Calculated properties

wurtzite Al0.67Sc0.33N with Ga on 8.33% of the cation sites, (0001) film at -1% biaxial strain, one quasi-random Al28Sc16Ga4N48 cell by r2SCAN+rVV10 => average volume per cation 23.01 Å^3, c/a axial ratio 1.572, mean wurtzite u value 0.3883, half the trace of the in-plane stress tensor (tensile positive) -3.1 GPa
HfO₂:(In,Ta) in the polar Pca2₁ phase, on 3.12% and 3.12% of cation sites respectively, fully relaxed, one Hf₃₀InTaO₆₄ SQS, lowest unconstrained polarization switching pathway found for 32 f.u. by r2SCAN+rVV10 => volume per cation at the transition state 32.85 Å^3, theoretical band gap (at the transition state) 4.30 eV
wurtzite GaN with Mg on 8.33% of the cation sites and Ti on 8.33% of the cation sites, (0001) film at +2% biaxial strain, one quasi-random Ga40Mg4Ti4N48 cell by r2SCAN+rVV10 => average volume per cation 23.63 Å^3, c/a axial ratio 1.563, mean wurtzite u value 0.3847, half the trace of the in-plane stress tensor (tensile positive) 7.5 GPa
ZrO₂ (Pca2₁) doped with Ti at 12.5% of the cation sublattice, (001) film, εxx = εyy = 0%, single SQS cell (Zr₂₈Ti₄O₆₄) by r2SCAN+rVV10 => average volume per cation 33.36 Å^3, ⟨δ_polar⟩ of the anions from fluorite sites 0.264 Å, half the trace of the in-plane stress tensor (tensile positive) -0.1 GPa
B3-type GaN with cation-site occupancies of 16.7% Ca and 16.7% Si, fully relaxed, single Ga₃₂Ca₈Si₈N₄₈ SQS by r2SCAN+rVV10 => average volume per cation 23.55 Å^3
wurtzite AlN co-doped with B (12.5% of cation sites) and Y (12.5% of cation sites), fully relaxed, single Al₃₆B₆Y₆N₄₈ SQS by r2SCAN+rVV10 => average volume per cation 21.62 Å^3, c/a axial ratio 1.578, mean wurtzite u value 0.3815
ZrO₂ (Pca2₁) doped with Ce at 6.25% of the cation sublattice, (111) film, εxx = εyy = -2%, single SQS cell (Zr₃₀Ce₂O₆₄) by r2SCAN+rVV10 => average volume per cation 33.64 Å^3, ⟨δ_polar⟩ of the anions from fluorite sites 0.287 Å, half the trace of the in-plane stress tensor (tensile positive) -7.8 GPa
O-deficient, Ba-doped monoclinic ZrO₂ (P21/c), 3.12% of cation sites holding Ba and 1.56% of O sites empty for charge neutrality, film constrained in plane to the (001) net of the polar phase, biaxially strained by 0%, own lowest-energy orientation, alloy modeled by one Zr₃₁BaO₆₃ SQS by r2SCAN+rVV10 => average volume per cation 35.02 Å^3, half the trace of the in-plane stress tensor (tensile positive) -0.8 GPa
Nd-doped tetragonal (P42/nmc) Hf₀.₅Zr₀.₅O₂ with Nd on 12.5% of cation sites and compensating vacancies on 3.12% of O sites, fully relaxed, single Hf₁₄Zr₁₄Nd₄O₆₂ SQS by r2SCAN+rVV10 => average volume per cation 34.10 Å^3
wurtzite GaN with B on 8.33% of the cation sites, (0001) film at -2% biaxial strain, one quasi-random Ga44B4N48 cell by r2SCAN+rVV10 => average volume per cation 20.89 Å^3, c/a axial ratio 1.680, mean wurtzite u value 0.3723, half the trace of the in-plane stress tensor (tensile positive) -10.3 GPa
wurtzite ZnO with 4.17% Cd on the cation sublattice, fully relaxed, one Zn₄₆Cd₂O₄₈ SQS, lowest unconstrained polarization switching pathway found for 48 f.u. by r2SCAN+rVV10 => volume per cation at the transition state 24.25 Å^3, c/a at the transition state 1.612, theoretical band gap (at the transition state) 1.12 eV
Pca2_1 Hf₀.₅Zr₀.₅O₂:(La,Ga) with 3.12% La and 3.12% Ga on the cation sublattice and 1.56% charge-compensating V_O on the O sublattice, fully relaxed, single Hf₁₅Zr₁₅LaGaO₆₃ SQS by r2SCAN+rVV10 => average volume per cation 33.59 Å^3, ⟨δ_polar⟩ of the anions from fluorite sites 0.278 Å
t-phase Hf₀.₅Zr₀.₅O₂ (space group P42/nmc) with 6.25 cation% Sn, film constrained in plane to the (001) net of the polar phase, biaxially strained by 0%, own lowest-energy orientation, alloy modeled by one Hf₁₅Zr₁₅Sn₂O₆₄ SQS by r2SCAN+rVV10 => average volume per cation 33.56 Å^3, half the trace of the in-plane stress tensor (tensile positive) -0.2 GPa
HfO₂ (Pca2₁) doped with Si at 6.25% of the cation sublattice, film orientation (001), biaxial strain -3%, one Hf₃₀Si₂O₆₄ SQS, switching path: uniform, via Pbcm, oxygen through the cation planes by r2SCAN+rVV10 => volume per cation at the transition state 31.50 Å^3, theoretical band gap (at the transition state) 4.53 eV
Al-doped tetragonal (P42/nmc) HfO₂ with Al on 6.25% of cation sites and compensating vacancies on 1.56% of O sites, film constrained in plane to the (111) net of the polar phase, biaxially strained by -3%, own lowest-energy orientation, alloy modeled by one Hf₃₀Al₂O₆₃ SQS by r2SCAN+rVV10 (remark: the tetragonal cell is distorted, and is tetragonal only on average) => average volume per cation 33.02 Å^3, half the trace of the in-plane stress tensor (tensile positive) -3.6 GPa
wurtzite ZnO with 8.33% Mg on the cation sublattice, fully relaxed, single Zn₄₄Mg₄O₄₈ SQS by r2SCAN+rVV10 => average volume per cation 23.41 Å^3, c/a axial ratio 1.607, mean wurtzite u value 0.3803
Zn-doped zincblende Al₀.₇₅Sc₀.₂₅N (12.5% cation substitution) with charge-compensating vacancies on 4.17% of the N sites, fully relaxed, single Al₃₀Sc₁₂Zn₆N₄₆ SQS by r2SCAN+rVV10 => average volume per cation 23.17 Å^3
polar Pca2₁ orthorhombic ZrO₂, (001) film, biaxial in-plane strain of +2% by r2SCAN+rVV10 => average volume per cation 34.86 Å^3, ⟨δ_polar⟩ of the anions from fluorite sites 0.263 Å, half the trace of the in-plane stress tensor (tensile positive) 8.0 GPa
ferroelectric orthorhombic phase of HfO₂ with 50% Zr on cation sites, the dopants filling neighbouring cation layers perpendicular to [100] one after another, Hf₁₆Zr₁₆O₆₄ cell at its equilibrium lattice parameters by r2SCAN+rVV10 => average volume per cation 33.49 Å^3, ⟨δ_polar⟩ of the anions from fluorite sites 0.289 Å
Pca2_1 Hf₀.₅Zr₀.₅O₂:(Al,Si) with 6.25% Al and 3.12% Si on the cation sublattice and 1.56% charge-compensating V_O on the O sublattice, fully relaxed, one Zr₁₅Hf₁₄Al₂SiO₆₃ SQS, lowest unconstrained polarization switching pathway found for 32 f.u. by r2SCAN+rVV10 (remark: the polar phase is strongly distorted) => volume per cation at the transition state 33.22 Å^3, theoretical band gap (at the transition state) 4.05 eV
Be-doped zincblende AlN (12.5% cation substitution) with charge-compensating vacancies on 4.17% of the N sites, fully relaxed, single Al₄₂Be₆N₄₆ SQS by r2SCAN+rVV10 => average volume per cation 20.45 Å^3
Pca2_1 ZrO₂:(Al,Gd) with 3.12% Al and 3.12% Gd on the cation sublattice and 1.56% charge-compensating V_O on the O sublattice, no applied stress, one quasirandom Zr₃₀AlGdO₆₃ supercell, single-domain homogeneous reversal, Pbcm-mediated, O crossing from one side of the cation planes to the other by r2SCAN+rVV10 (remark: 4f levels left out) => volume per cation at the transition state 33.26 Å^3, theoretical band gap (at the transition state) 3.92 eV
Hf₀.₅Zr₀.₅O₂:Al (Pca2₁, 6.25% cation-site substitution, 1.56% of O sites vacant for charge balance), Hf₁₅Zr₁₅Al₂O₆₃ SQS (one configuration), (001) film strained biaxially by -1%, collective polarization reversal, o-t-o path by r2SCAN+rVV10 (remark: the tetragonal structure is distorted) => volume per cation at the transition state 32.84 Å^3, theoretical band gap (at the transition state) 4.11 eV
ZrO₂ (Pca2₁) doped with Ti at 6.25% of the cation sublattice, biaxially strained (-1%) (111) film, single Zr₃₀Ti₂O₆₄ SQS, coherent polarization reversal by exchange of the polar and nonpolar spacer layers by r2SCAN+rVV10 => volume per cation at the transition state 33.51 Å^3, theoretical band gap (at the transition state) 3.49 eV
cubic rocksalt (B1) Al₀.₆₇Sc₀.₃₃N doped with hafnium on 18.8% of the cation sites, charge-balanced by vacancies on 6.25% of the cation sites, fully relaxed, single Al₂₀Sc₁₆Hf₉N₄₈ SQS by r2SCAN+rVV10 => average volume per cation 20.36 Å^3
wurtzite Al₀.₇₅Sc₀.₂₅N with 12.5% Y on the cation sublattice, fully relaxed, single Al₃₀Sc₁₂Y₆N₄₈ SQS by r2SCAN+rVV10 => average volume per cation 24.02 Å^3, c/a axial ratio 1.514, mean wurtzite u value 0.3992
Pca2_1 Hf₀.₅Zr₀.₅O₂:Ca with 3.12% Ca on the cation sublattice and 1.56% compensating plus 1.56% uncompensated V_O on the O sublattice, no applied stress, one quasirandom Zr₁₆Hf₁₅CaO₆₂ supercell, single-domain homogeneous reversal, Pbcm-mediated, O crossing from one side of the cation planes to the other by r2SCAN+rVV10 => volume per cation at the transition state 32.78 Å^3, theoretical band gap (at the transition state) 1.39 eV
polar orthorhombic (Pca21) ZrO2 with La on 3.12% of the cation sites, Al on 3.12% of the cation sites and compensating vacancies on 1.56% of the O sites, stress-free, one quasi-random Zr30LaAlO63 cell, uniform polarization reversal with oxygen crossing the cation planes, through Pbcm by r2SCAN+rVV10 => volume per cation at the transition state 33.23 Å^3, theoretical band gap (at the transition state) 3.83 eV
wurtzite Al0.75Sc0.25N with Zr on 12.5% of the cation sites and compensating vacancies on 4.17% of the cation sites, stress-free, one quasi-random Al28Sc12Zr6N48 cell by r2SCAN+rVV10 => average volume per cation 23.36 Å^3, c/a axial ratio 1.457, mean wurtzite u value 0.4172
Hf₀.₅Zr₀.₅O₂:Mg (Pca2₁, 3.12% cation-site substitution, 1.56% of O sites vacant for charge balance), (111) film, biaxial strain ε = -1%, one Zr₁₆Hf₁₅MgO₆₃ quasirandom cell, lowest-lying unconstrained +P to −P path found, 32 f.u. by r2SCAN+rVV10 => volume per cation at the transition state 33.70 Å^3, theoretical band gap (at the transition state) 4.44 eV
polar orthorhombic (Pca21) Hf0.5Zr0.5O2 with Sb on 12.5% of the cation sites and compensating vacancies on 3.12% of the O sites, stress-free, one quasi-random Hf14Zr14Sb4O62 cell, lowest unconstrained path found for polarization reversal in 32 formula units by r2SCAN+rVV10 => volume per cation at the transition state 34.26 Å^3, theoretical band gap (at the transition state) 2.79 eV
oxygen-doped wurtzite Ga₀.₇₅Sc₀.₂₅N (6.25% of the anion sites) with 2.08% compensating cation vacancies, fully relaxed, single Ga₃₅Sc₁₂N₄₅O₃ SQS by r2SCAN+rVV10 => average volume per cation 23.99 Å^3, c/a axial ratio 1.589, mean wurtzite u value 0.3843